First-principles data

| formula | case | functional | remark | result |
|---|---|---|---|---|
| amorphous Al2O3 with 7.2 OH per nm² | reaction [C2H3O2]* + Mo(cht)(CO)3 → [C2H3O2]Mo(cht)(CO)2* + CO (Mo(cht)(CO)3 = tricarbonyl(cycloheptatriene)molybdenum) at a full inhibitor layer of acetic acid (bound by AcOH + OH* → C2H3O2* + H2O; 5.4 per nm²), 1.11 nm² cell, gas at 10 Pa | transition-state theory on HSE06-D3(BJ)//r2SCAN+rVV10 | not checked against measurements; an unconfirmed saddle; one patch of a glass that a learned potential made; the reference layer relaxed to a lower form; the slab has a lower form; with estimated vibrations | Arrhenius activation energy at 250 °C, relative to the adsorbed state 1.73 eV; log k (base 10, k in s⁻¹) for the surface reaction from the adsorbed state at 250 °C -3.3; log kb (base 10, backward reaction, s⁻¹) at 250 °C 7.7; log10 of the reaction probability per surface collision at 250 °C -15.4 |
| amorphous Si3N4 with 4.3 NH2 and 4.3 NH per nm² | reaction N-H* + HfCp(NMe2)3 → N-Hf(C5H5)(NMe2)2* + HNMe2 (HfCp(NMe2)3 = (cyclopentadienyl)tris(dimethylamido)hafnium) at a full inhibitor layer of methanesulfonic acid (bound by MeSO3H + NH2* → CH3SO3* + NH3; 3.4 per nm²), 1.16 nm² cell, gas at 10 Pa | transition-state theory on rev-vdW-DF2//r2SCAN+rVV10 | not checked against measurements; a spectator ligand has slipped on or left its metal; from a constrained structure, not a true saddle; its edge-sharing tetrahedra may be unusually reactive; one patch of a glass that a learned potential made; the slab has a lower form; with estimated vibrations | Arrhenius activation energy at 250 °C, relative to the adsorbed state 2.62 eV; log k (base 10, k in s⁻¹) for the surface reaction from the adsorbed state at 250 °C -14.2; log10 of the reaction probability per surface collision at 250 °C -29.1 |
| bare Ru(0001) | reaction Ru(tmm)(CO)3 → C7H5O3Ru* + H* (by C-H scission; Ru(tmm)(CO)3 = tricarbonyl(trimethylenemethane)ruthenium), 1.01 nm² cell, gas at 10 Pa | transition-state theory on r2SCAN+rVV10 | this method missed its lab check on sticking probabilities; the adsorbed molecule has a nearly broken bond; with estimated vibrations | Arrhenius activation energy at 250 °C, relative to the adsorbed state 0.63 eV; log10 of the frequency factor for reaction of the adsorbed molecule in s⁻¹ at 250 °C 13.8; log k (base 10, k in s⁻¹) for the surface reaction from the adsorbed state at 250 °C 7.7 |
| methylated amorphous SiO2 (a model of SiOCH), with 2.8 Si-CH3 and 1.4 OH per nm², carrying the product of O-H* + RuCp2 → O-Ru(C5H5)* + CpH | reaction Ru(C5H5)* + H2 → RuH* + CpH, 1.45 nm² cell, gas at 10 Pa | transition-state theory on HSE06-D3(BJ)//r2SCAN+rVV10 | not checked against measurements; a lower path may exist; a spin crossing wasn't calculated; its electronic state is in doubt; one patch of a glass that a learned potential made; the slab may have a lower form; with estimated vibrations | Arrhenius activation energy at 250 °C, relative to the adsorbed state 1.56 eV; log k (base 10, k in s⁻¹) for the surface reaction from the adsorbed state at 250 °C -1.9; log kb (base 10, backward reaction, s⁻¹) at 250 °C 3.1; log10 of the forward rate per site in s⁻¹ at 250 °C, ignoring the reverse reaction -8.1 |